{"formula": "Ta5Sb", "sg": "Cmmm", "case": "external pressure of 0.5 GPa", "xc": "PET-MAD-S 1.6 (machine-learned potential)", "volume per atom [A^3/atom]": 18.2}
{"formula": "Ba2Ru2O7", "sg": "Fd-3m", "xc": "DFT (r2SCAN)", "density [g/cm3]": 6.430, "average distance from each atom to its closest neighbor [Å]": 2.077, "cell length a [Å]": 10.68, "mean distance between the barium site and the 2 closest atoms [Å]": 2.311}